antifluorite dilithium telluride(111) surface, 7.4 Å thick film by GGA-PBEsol -> electron affinity 1.68 eV
GeO2 [P43212], (100) surface, 7.5 Å film by GGA-PBEsol -> electron affinity 5.05 eV
GeSi3 [Fmm2], (100) surface, 5.8 Å film, hydrogen-capped by GGA-PBEsol -> electron affinity 3.48 eV
ScCdInO4 [R3m], (11-20) surface, 6.8 Å film by PBE0 -> electron affinity 2.98 eV
elemental silicon(111) surface, hydrogen-terminated film, 15.7 Å thick by r²SCAN -> electron affinity 3.76 eV
rock-salt rubidium bromide(001) surface [Fm$\bar{3}$m], 17.0 Å thick film by SCAN -> electron affinity 1.20 eV
zinc metasilicate(100) surface [C2/m], 5.9 Å thick film by HSE06@PBE -> electron affinity 3.69 eV
Hf1 S1 Se2 Te1 Zr1, freestanding sheet by optB88-vdW -> electron affinity 5.10 eV
Nb1 O5 Ta1(010) surface [P2$_{1}$/m], 7.7 Å thick film by GGA-PBEsol -> electron affinity 4.09 eV
Hf3 Se8 Ti1 [C2/m], freestanding sheet, 1 monolayer by r²SCAN+SOC -> electron affinity 5.32 eV
diarsenic trisulfide, freestanding sheet by GGA-PBE -> electron affinity 3.41 eV
Ga2 N1 P1(11$\bar{2}$0) surface [R3m], 5.3 Å thick film by r²SCAN -> electron affinity 4.43 eV
S1 Se1 Sn1 [Cm], freestanding sheet, number of layers: 2 by r²SCAN+D3(BJ) (remark: doubtful) -> electron affinity 5.30 eV
S1 Se1 W1, neutral vacancy on the tungsten sublattice in a sheet, periodic cell with 36 atoms by GGA-PBE (remark: doubtful) -> electron affinity 4.76 eV
Ga1 In1 Se2 [Cm], freestanding sheet, number of layers: 2 by DFT-LDA -> electron affinity 4.56 eV
Cd1 K1 Sb1(100) surface [P4/nmm], 11.9 Å thick film by RPBE -> electron affinity 2.80 eV
sodium hydride(001) surface [Fm$\bar{3}$m], 16.8 Å thick film by GGA-PBE -> electron affinity 0.84 eV
Sb2 Se2 Te1 [R3m], freestanding sheet, number of layers: 3 by rev-vdW-DF2 (remark: doubtful) -> electron affinity 5.60 eV
rock-salt lead(II) selenide(001) surface [Fm$\bar{3}$m], 12.2 Å thick film by GGA-PBEsol -> electron affinity 3.61 eV [measured: PbSe (Fm-3m): electron affinity 4.2 eV]
indium(II) telluride [R3m], freestanding sheet, 1 monolayer by PBE+D3 (remark: doubtful) -> electron affinity 4.04 eV
CdI2-type magnesium diiodide [P$\bar{3}$m1], freestanding sheet, number of layers: 2 by PBE+D3(BJ) -> electron affinity 2.73 eV
titania-II(100) surface, 6.8 Å thick film by HSEsol -> electron affinity 4.88 eV [measured: TiO2 (phase not stated): electron affinity 4.1 eV]
As3 Ga2 In1(110) surface [Cmc2$_{1}$], 8.0 Å thick film by PBE+D3(BJ) -> electron affinity 3.76 eV
As1 Ga3 P2(010) surface [Imm2], 17.8 Å thick film by GGA-PBE -> electron affinity 4.12 eV
Ga1 Sb1 Se2 Te1 [R3m], freestanding sheet, 1 monolayer by PBE+D3 (remark: doubtful) -> electron affinity 5.26 eV
Mg1 Te5 Zn4(11$\bar{2}$0) surface [R3m], 6.6 Å thick film by GGA-PBE -> electron affinity 3.52 eV
Bi4 S3 Te3(010) surface [Cm], 6.3 Å thick film by DFT-LDA (remark: doubtful: the cell's symmetry or starting geometry may have kept it from a lower structure) -> electron affinity 4.31 eV
Co2 Hf1 Sb2 Ti1(11$\bar{2}$0) surface [R3m], 4.2 Å thick film by GGA-PBEsol -> electron affinity 3.96 eV
ilmenite-type zinc metatitanate(11$\bar{2}$0) surface, 10.1 Å thick film by GGA-PBE -> electron affinity 4.43 eV
Hf1 O4 Sn1(100) surface [P$\bar{4}$2$_{1}$m], 9.7 Å thick film by HSE06@PBE -> electron affinity 5.12 eV
Cd5 Hg1 Se3 Te3(010) surface [Cm], 20.0 Å thick film by GGA-PBEsol -> electron affinity 4.70 eV
Cs3BrI2 [Cmmm], (100) surface, 6.3 Å film by PBE0@PBE -> electron affinity 0.91 eV